Task: estimate the HISS result for the (11-20) surface of MgCd2HgTe4 in R3m (6.9 Å film) (remark: doubtful: it includes the strain energy of another functional's geometry).
Answer: E_surf 0.3 J/m2